First-principles data

Task: estimate the SCAN result for In4BP4As (space group Imm2, No. 44).
Answer: formation energy -0.09 eV/atom

Q: What does r2SCAN meta-GGA give for Th2PdAu3 (space group P-6m2)?
A: The formation energy is -0.78 eV/atom.

Q: What does LAK give for Ta2TiC3 (space group Immm, No. 71) (remark: doubtful: it includes the strain energy of another functional's geometry)?
A: The formation energy is -0.82 eV/atom.

Q: What does r2SCAN meta-GGA give for ditantalum pentoxide (Ta2O5) (space group Pmm2, No. 25) (remark: doubtful: it includes the strain energy of another functional's geometry)?
A: The formation energy is -3.07 eV/atom.
In experiments on Ta2O5 (phase not stated), the formation enthalpy is -2060 kJ/mol.

Q: What does PET-OMAD-S (machine-learned potential) give for Sn4S2SeTe (space group Cmmm, No. 65)?
A: The formation energy is -0.37 eV/atom.

Task: estimate the DFT (PBE) result for Mg2Pb2TeSe3 (space group R3m, No. 160).
Answer: formation energy -0.73 eV/atom

Task: estimate the optB88-vdW result for AgInNCl (space group R3m, No. 160).
Answer: formation energy -0.24 eV/atom

Q: What does PET-OMat-S (machine-learned potential) give for Pb2HgTe3 (space group Imm2, No. 44)?
A: The formation energy is -0.26 eV/atom.